Calculated properties

At the r²SCAN level, Mg₂YLa [Fm-3m] shows an electrons per atom (filled shells, La 5d) of 3.1, a band centre from the Fermi level (filled shells, La 5d) of -1.14 eV, an electrons per atom (filled shells, La 4f) of 0.1, a band centre from the Fermi level (filled shells, La 4f) of -0.56 eV, an electrons per atom (filled shells, Y 4d) of 2.2 and a band centre from the Fermi level (filled shells, Y 4d) of -1.02 eV.
At the r2SCAN+rVV10 level, ordered K₂AgAs₀.₅P₀.₅ [Amm2] shows an electrons per atom (filled shells, As 4p) of 4.6, a band centre from the valence band top (filled shells, As 4p) of -1.04 eV, an electrons per atom (filled shells, P 3p) of 4.6 and a band centre from the valence band top (filled shells, P 3p) of -1.11 eV.